First-principles data

With r²SCAN+D4, we obtain for I substituting for Cl (site 2 of 2) in InClBr2 (space group P1) (1 in 8) (remark: doubtful: it includes the strain energy of another functional's geometry) an energy of substitution of 0.8 eV.

With r²SCAN, we obtain for a Fe_Zn center in ZnO (space group F-43m, No. 216) (sublattice concentration 1/16) (remark: doubtful: the run may have ended in a false, metastable or unconverged electronic or spin state) an energy of substitution of 1.0 eV.

Calculations on Nb substituting for Ti in Zr2TiGeO8 (space group C222) (1 in 4) with GGA-PBEsol yield an energy of substitution of 1.9 eV.

Calculations on an Ag_Sr center in V2SrO6 (space group C2/m, No. 12) (sublattice concentration 1/6) with r²SCAN+D3(BJ) (remark: doubtful: it includes the strain energy of another functional's geometry) yield an energy of substitution of 7.5 eV.

Calculations on a B_C center (next to 2 Hf and 4 Zr) in Zr6HfC2N5 (space group Imm2, No. 44) (sublattice concentration 1/4) with r²SCAN+D3(BJ) yield an energy of substitution of 0.9 eV.

Calculations on a La_Sc center (next to 8 Mg and 6 Sc) in Sc4Mg5Ca (space group P4/mmm, No. 123) (sublattice concentration 1/16) with r²SCAN yield an energy of substitution of 0.2 eV.

Calculations on a W_V center in pseudolyonsite (V2Cu3O8) (sublattice concentration 1/4) with HSE (remark: not the ground state; doubtful: it includes the strain energy of another functional's geometry) yield an energy of substitution of 1.6 eV.

Calculations on a S_Se center (next to 4 Rh) in Rh5MnSe8 (space group I-4m2, No. 119) (sublattice concentration 1/16) with PET-OMat-S (machine-learned potential) yield an energy of substitution of -0.1 eV.

Calculations on an Ir_Pt center (next to 2 Ga and 10 Pt) in GaPt8 (space group I4/mmm, No. 139) (sublattice concentration 1/24) with HSE (remark: doubtful) yield an energy of substitution of 0.5 eV.

With vdW-DF3-opt2, we obtain for a Br_F center (3-fold site) in beta-ZrBaF6 (sublattice concentration 1/24) (remark: doubtful: it includes the strain energy of another functional's geometry) an energy of substitution of 3.7 eV.

With GGA-PBEsol, we obtain for a Li_Zn center (site 3 of 5) in InZn7Ca2 (space group C222, No. 21) (sublattice concentration 1/21) an energy of substitution of -0.1 eV.

With DFT-LDA, we obtain for Ga substituting for Al in Cu7Al (space group Fm-3m) (1 in 4) an energy of substitution of 0.3 eV.

Calculations on a Bi_Ag center in L12 InAg3 (sublattice concentration 1/24) with GGA-PBEsol (remark: doubtful) yield an energy of substitution of 0.8 eV.

With r²SCAN+D3(BJ)-ATM, we obtain for a Hf_Sn center in SnTiSe4 (space group P-1, No. 2) (sublattice concentration 1/4) (remark: doubtful: it includes the strain energy of another functional's geometry) an energy of substitution of -3.5 eV.

With HSE, we obtain for a Cd_Pd center in CsCl-type AlPd (sublattice concentration 1/16) (remark: doubtful) an energy of substitution of 2.6 eV.

With r²SCAN+rVV10, we obtain for a S_O center in ScOF (space group Pnma, No. 62) (sublattice concentration 1/16) (remark: doubtful: the cell isn't fully relaxed) an energy of substitution of 4.9 eV.

Calculations on Sb substituting for S in Fr2MgS2 (space group Ibam) (1 in 12) with r²SCAN yield an energy of substitution of 3.2 eV.

Calculations on a Ta_Ti center in GaTi2N MAX phase (sublattice concentration 1/16) with N12 (remark: doubtful: it includes the strain energy of another functional's geometry) yield an energy of substitution of 0.9 eV.

With HSE, we obtain for an In_Sn center (site 3 of 3) in Sn7Ni5 (space group I4mm, No. 107) (sublattice concentration 1/21) an energy of substitution of -0.4 eV.

Calculations on a Pb_Ga center (next to 4 N) in Al2Ga3N4P (space group Cm, No. 8) (sublattice concentration 1/9) with r²SCAN yield an energy of substitution of 3.5 eV.

With r²SCAN+rVV10, we obtain for a Cu_Ag center (8-fold site) in ZnAg4Sr (space group P-6m2, No. 187) (sublattice concentration 1/24) an energy of substitution of 0.3 eV.

With optB88-vdW, we obtain for an As_Se center (site 2 of 4) in WTaSe2Te2 (space group P3m1, No. 156) (sublattice concentration 1/12) (remark: doubtful: it includes the strain energy of another functional's geometry) an energy of substitution of 1.6 eV.

With r²SCAN, we obtain for a Ga_Zn center in ZnAg3Y4 (space group P4/mmm, No. 123) (sublattice concentration 1/4) an energy of substitution of -0.6 eV.

Calculations on a Zn_Ga center in GaIn2P3 (space group P2_1, No. 4) (sublattice concentration 1/4) with rev-vdW-DF2 (remark: doubtful: it includes the strain energy of another functional's geometry) yield an energy of substitution of 0.8 eV.

Calculations on a Pd_Cr center (12-fold site) in A15 Cr (sublattice concentration 1/32) with optB86b-vdW (remark: doubtful: it includes the strain energy of another functional's geometry) yield an energy of substitution of 0.5 eV.

Calculations on a Sb_Te center (next to 3 W) in MoWSe2Te2 (space group Pmm2, No. 25) (sublattice concentration 1/8) with r²SCAN+rVV10 yield an energy of substitution of 1.4 eV.

Calculations on a Sn_Sb center (site 2 of 3) in Ge2BiSb3Te8 (space group Cm, No. 8) (sublattice concentration 1/9) with DFT-LDA (remark: doubtful: it includes the strain energy of another functional's geometry) yield an energy of substitution of -0.3 eV.

With r²SCAN, we obtain for a Se_As center (site 5 of 5) in Al5GaAs5Sb (space group Pm, No. 6) (sublattice concentration 1/20) an energy of substitution of 0.7 eV.

With PET-MAD-S 1.6 (machine-learned potential), we obtain for a Lu_Au center in auricupride (Cu3Au) (sublattice concentration 1/8) an energy of substitution of 0.1 eV.

Calculations on Cd substituting for Ti in Ti3Pt (space group Pm-3n) (1 in 24) with r²SCAN yield an energy of substitution of 1.0 eV.

Calculations on a Zn_Pd center (next to 2 Au and 10 Pd) in AuPd7 (space group Fm-3m, No. 225) (sublattice concentration 1/28) with HSE yield an energy of substitution of -1.9 eV.

With r²SCAN, we obtain for a S_Te center (next to 2 Cd and 2 Hg) in HgCd3Se2Te2 (space group Cm, No. 8) (sublattice concentration 1/8) an energy of substitution of -0.2 eV.